DFT results

When tellurium-site antimony (Sb$_\text{Te}$) (next to 3 Mo) in MoVTe$_{4}$ (molybdenum vanadium telluride) in P$\bar{6}$m2, no. 187 (Sb doping level: 25%) is calculated with SCAN, the density of states within about 0.4 eV of the Fermi level is 0.551 states/eV per atom, the spin polarisation near the Fermi level is -1.35 %, the net spin moment of the cell is 0.933 μB and the largest spin moment on one atom is 1.163 μB.

We ran Stillinger-Weber (force field) on HgZnSSe in R3m and found that its shear modulus (Hill average) is 28.27 GPa, its Young's modulus (Hill average) is 74.82 GPa, its elastic constant C11 is 110.9 GPa, its elastic constant C12 is 51.20 GPa, its elastic constant C13 is 48.57 GPa and its elastic constant C33 is 117.2 GPa.

When the (100) surface of CoP in Pnma (12.5 Å film) is calculated with PBEsol, the work function is 5.2 eV.

When an ultrathin sheet of MoPI in P6$_{3}$mc, no. 186 (2 monolayers) is calculated with r²SCAN+D3(BJ), the mean distance to the nearest neighbour is 2.557 Å, the height between the outermost atoms is 9.801 Å and the mean spacing of the layers is 6.351 Å.